Within r²SCAN, the (010) GeO4Sn surface (space group No. 65) (6.6 Å thick) is found to have an avg. NN distance r_NN of 1.919 angstrom, a geometric slab thickness excluding atomic radii of 6.019 angstrom and a minimum interatomic distance of 1.831 angstrom.